First-principles data

We ran RPBE//rev-vdW-DF2 on Cl(ads) on Rh(111) with an existing AlCl coverage of 9.9 nm⁻² (simulation cell of 1.01 nm² in the surface plane) (remark: the same calculation in rev-vdW-DF2 missed its lab check on clean surfaces; the layer rearranges into a higher form than its reference, and a lower one may exist) and found that its surface binding energy of the adsorbate, Eb (negative if bound) is -0.76 eV and its ΔΔE_ads vs. clean surface (positive = weaker binding) is 2.19 eV.

When SiH2Cl2 adsorbed on bare WC(0001), ending in W (coverage 1.14 per nm², intact) is calculated with r2SCAN+rVV10 (remark: this method missed its lab check; at best metastable, as a reacted form is lower in r2SCAN+rVV10), the adsorption energy, negative when adsorption is favourable is -2.99 eV.

When InMe3 adsorbed on bare anatase TiO2(001) (molecular adsorption, coverage 0.78 nm⁻²) is calculated with rev-vdW-DF2//r2SCAN+rVV10 (remark: not checked against measurements; partly dissociated, with a bond stretched by over 18%; the real surface's reconstruction is left out; the surface is metastable, as it has a lower form; at best metastable, as a reacted form is lower in r2SCAN+rVV10; a bond of the surface opens), the adsorption energy, negative when adsorption is favourable is -1.55 eV.

We ran vdW-DF2 on BF3 on the bare platinum (111) surface (molecular adsorption, coverage 0.94 nm⁻²) (remark: the same calculation in r2SCAN+rVV10 missed its lab check) and found that its adsorption energy, negative when adsorption is favourable is -0.21 eV.

We ran RPBE//rev-vdW-DF2 on HCOOH on the dmpd-covered Ru(0001) surface (1.3 dmpd nm⁻²) (1.59 nm² cell, dmpd: 2,4-dimethylpentadienyl) (remark: the same calculation in rev-vdW-DF2 missed its lab check on clean surfaces) and found that its surface binding energy of the adsorbate, Eb (negative if bound) is -0.10 eV.

We ran rev-vdW-DF2 on SiH2Cl2 adsorbed on Ru/Si-terminated CsCl-type RuSi(110) precovered with 3.1 PF3 per nm² (simulation cell of 0.97 nm² in the surface plane) (remark: this method missed its lab check on clean surfaces; it may split as it lands) and found that its surface binding energy of the adsorbate, Eb (negative if bound) is -1.25 eV.

We ran rev-vdW-DF2 on Mo(N(CH3)2)4 coadsorbed with 14.3 Zn per nm² on Mo(110) (simulation cell of 1.75 nm² in the surface plane) (remark: this method missed its lab check on clean surfaces) and found that its surface binding energy of the adsorbate, Eb (negative if bound) is -0.98 eV.

We ran RPBE-D3//r2SCAN+rVV10 on H2O2 adsorbed on bare β-Si3N4(0001) (coverage 0.67 per nm², intact) (remark: not checked against measurements; the surface is metastable, as it has a lower form; at best metastable, as a reacted form is lower in r2SCAN+rVV10) and found that its adsorption energy, negative when adsorption is favourable is -1.62 eV.

We ran rev-vdW-DF2//r2SCAN+rVV10 on MoCl5 on an initially clean (10-10) surface of AlN (molecular adsorption, coverage 1.08 nm⁻²) (remark: not checked against measurements; partly dissociated, with a bond stretched by over 18%; at best metastable, as a reacted form is lower in r2SCAN+rVV10) and found that its adsorption energy, negative when adsorption is favourable is -5.17 eV.

We ran RPBE-D3//r2SCAN+rVV10 on HCOOH adsorbed on bare InP(110) (coverage 0.68 per nm², intact) (remark: the same calculation in r2SCAN+rVV10 missed its lab check) and found that its adsorption energy, negative when adsorption is favourable is -0.66 eV.

We ran RPBE//rev-vdW-DF2 on SiCl2 on SiCl-precovered (5.7 nm⁻²) Ni-terminated δ-Ni2Si(100), b<a<c (simulation cell of 1.05 nm² in the surface plane) (remark: the same calculation in rev-vdW-DF2 missed its lab check on clean surfaces; the layer rearranges into a higher form than its reference, and a lower one may exist) and found that its surface binding energy of the adsorbate, Eb (negative if bound) is -1.15 eV and its ΔΔE_ads vs. clean surface (positive = weaker binding) is 0.72 eV.

When EtCOOH adsorbed on bare monoclinic HfO2(-111) (molecular adsorption, coverage 0.76 nm⁻²) is calculated with HSE06-D3//r2SCAN+rVV10 (remark: at best metastable, as a reacted form is lower in r2SCAN+rVV10; a bond of the surface opens), the adsorption energy, negative when adsorption is favourable is -2.07 eV.

We ran ωB97M-V//r2SCAN+rVV10 on TaCl5 on clean hexagonal La2O3(0001) (molecular adsorption, coverage 0.83 nm⁻²) (remark: not checked against measurements) and found that its adsorption energy, negative when adsorption is favourable is -3.55 eV.

When AlH3(N(CH3)3) adsorbed on Al-terminated θ-CuAl2(001) precovered with 1.1 hfac per nm² (1.83 nm² cell, hfac: hexafluoroacetylacetonate) is calculated with optB88-vdW//rev-vdW-DF2 (remark: the same calculation in rev-vdW-DF2 missed its lab check on clean surfaces), the surface binding energy of the adsorbate, Eb (negative if bound) is -1.98 eV.

When adsorbed CH3 on tetragonal WSi2(112) (Si termination, 6.4 Br/nm² preadsorbed) (simulation cell of 1.24 nm² in the surface plane) is calculated with optB88-vdW//rev-vdW-DF2 (remark: the same calculation in rev-vdW-DF2 missed its lab check on clean surfaces; the surface itself rearranges; the layer rearranges into a higher form than its reference, and a lower one may exist; the layer has a lower arrangement that the search missed), the surface binding energy of the adsorbate, Eb (negative if bound) is -2.03 eV and the ΔΔE_ads vs. clean surface (positive = weaker binding) is 0.85 eV.

We ran r2SCAN+rVV10//rev-vdW-DF2 on Al(N(CH3)2)2(Me-AMD) adsorbed on the Al/Ru-terminated RuAl(110) surface (Me-amd: N,N'-dimethylacetamidinate) (remark: the same calculation in rev-vdW-DF2 missed its lab check; the slab's lower magnetic state isn't used) and found that its surface binding energy of the adsorbate, Eb (negative if bound) is -3.04 eV and its formation energy relative to Al(s), CH4(g), NH3(g) and H2(g) is 4.72 eV.

When adsorbed Mo(PF3)6 on tetragonal MoSi2(112) (Si termination, 3.6 I/nm² preadsorbed) (simulation cell of 1.65 nm² in the surface plane) is calculated with rev-vdW-DF2 (remark: this method missed its lab check on clean surfaces), the surface binding energy of the adsorbate, Eb (negative if bound) is -0.62 eV and the ΔΔE_ads vs. clean surface (positive = weaker binding) is -0.10 eV.

When TaF4 adsorbed on Al-terminated Al3Ta(110) precovered with 2.9 C2H5 per nm² (1.4 nm² cell) is calculated with rev-vdW-DF2 (remark: this method missed its lab check on clean surfaces), the surface binding energy of the adsorbate, Eb (negative if bound) is -3.13 eV and the ΔΔE_ads vs. clean surface (positive = weaker binding) is -0.04 eV.

We ran r2SCAN+rVV10//rev-vdW-DF2 on SiH4 on F/Ir(211) at an F precoverage of 14.6 atoms/nm² (simulation cell of 1.09 nm² in the surface plane) (remark: the same calculation in rev-vdW-DF2 missed its lab check on clean surfaces; the layer rearranges into a lower form than its reference; it may split as it lands) and found that its surface binding energy of the adsorbate, Eb (negative if bound) is -1.26 eV.

We ran RPBE//rev-vdW-DF2 on CO on the Si-terminated RhSi(011) surface (MnP type, axes b < a < c) with a precoverage of 15.2 Si per nm² (simulation cell of 1.58 nm² in the surface plane) (remark: the same calculation in rev-vdW-DF2 missed its lab check on clean surfaces; the surface itself rearranges) and found that its surface binding energy of the adsorbate, Eb (negative if bound) is -0.01 eV and its ΔΔE_ads vs. clean surface (positive = weaker binding) is 0.80 eV.

We ran optB88-vdW//rev-vdW-DF2 on Ni(CO)4 adsorbed on the mixed nickel/silicon-terminated (111) face of NiSi already covered with 6.9 CO species per square nanometer (simulation cell of 1.16 nm² in the surface plane) (remark: the same calculation in rev-vdW-DF2 missed its lab check on clean surfaces; the surface itself rearranges) and found that its surface binding energy of the adsorbate, Eb (negative if bound) is -0.63 eV.

When SiMe3Cl adsorbed on amorphous Ta2O5 with 4.7 OH per nm² (coverage 0.79 per nm², intact) is calculated with RPBE-D3//r2SCAN+rVV10 (remark: not checked against measurements; one small patch, and a learned potential made the glass; the surface is metastable, as it has a lower form; at best metastable, as a reacted form is lower in r2SCAN+rVV10), the adsorption energy, negative when adsorption is favourable is -0.87 eV.

We ran RPBE//rev-vdW-DF2 on CH4 adsorbed on Al/Co-terminated CoAl(110) precovered with 7.7 CH3 per nm² (0.91 nm² cell) (remark: the same calculation in rev-vdW-DF2 missed its lab check on clean surfaces) and found that its surface binding energy of the adsorbate, Eb (negative if bound) is 0.07 eV and its ΔΔE_ads vs. clean surface (positive = weaker binding) is 0.02 eV.

We ran r2SCAN+rVV10 on TiCp(NMe2)3 adsorbed on bare C54-TiSi2(001) (molecular adsorption, coverage 0.64 nm⁻²) (remark: not checked against measurements; partly dissociated, with a bond stretched by over 18%; the thin slab distorts; the surface is metastable, as it has a lower form; at best metastable, as a reacted form is lower in r2SCAN+rVV10; a bond of the surface opens) and found that its adsorption energy, negative when adsorption is favourable is -1.77 eV.

We ran optB88-vdW//rev-vdW-DF2 on atomic I adsorbed on Si-terminated NiSi2(111) precovered with 1.7 PF3 per nm² (1.15 nm² cell) (remark: the same calculation in rev-vdW-DF2 missed its lab check on clean surfaces; an adsorbed state may be short-lived) and found that its surface binding energy of the adsorbate, Eb (negative if bound) is -2.65 eV and its ΔΔE_ads vs. clean surface (positive = weaker binding) is -0.12 eV.

We ran r2SCAN+rVV10 on PH3 on GaN(10-10) with each top-layer Ga capped by one F and each top-layer N by one H (molecular adsorption, coverage 1.01 nm⁻²) (remark: not checked against measurements) and found that its adsorption energy, negative when adsorption is favourable is -0.44 eV.

When AlClI2* on Al/Cu-terminated η2-CuAl(001), Miller indices in the b < c < a setting is calculated with RPBE//rev-vdW-DF2 (remark: the same calculation in rev-vdW-DF2 missed its lab check), the surface binding energy of the adsorbate, Eb (negative if bound) is -1.45 eV and the formation energy relative to Al(s), HCl(g), HI(g) and H2(g) is -4.19 eV.

When InMe3 adsorbed on α-cristobalite SiO2(101) with 4.9 Si-H per nm² (molecular adsorption, coverage 0.61 nm⁻²) is calculated with r2SCAN+rVV10 (remark: not checked against measurements), the adsorption energy, negative when adsorption is favourable is -0.56 eV.

When RuO4 on the bare titanium (0001) surface (molecular adsorption, coverage 0.84 nm⁻²) is calculated with r2SCAN+rVV10 (remark: this method missed its lab check; partly dissociated, with a bond stretched by over 18%; the slab's magnetism is unchecked; the slab's magnetism is probably much exaggerated; at best metastable, as a reacted form is lower in r2SCAN+rVV10), the adsorption energy, negative when adsorption is favourable is -11.90 eV.

We ran optB88-vdW//rev-vdW-DF2 on atomic Cl adsorbed on Si-terminated TaSi2(10-12) precovered with 5.9 Si per nm² (simulation cell of 1.53 nm² in the surface plane) (remark: the same calculation in rev-vdW-DF2 missed its lab check on clean surfaces; the search may have missed a lower arrangement of the layer) and found that its surface binding energy of the adsorbate, Eb (negative if bound) is -3.40 eV and its ΔΔE_ads vs. clean surface (positive = weaker binding) is 0.17 eV.

We ran RPBE-D3//r2SCAN+rVV10 on Zr(NMe2)4 adsorbed on bare Cu2O(111) (molecular adsorption, coverage 0.81 nm⁻²) (remark: not checked against measurements) and found that its adsorption energy, negative when adsorption is favourable is -4.12 eV.

We ran HSE06-D3//r2SCAN+rVV10 on CoCp(CO)2 adsorbed on bare bixbyite In2O3(111) (molecular adsorption, coverage 0.56 nm⁻²) (remark: not checked against measurements) and found that its adsorption energy, negative when adsorption is favourable is -1.23 eV.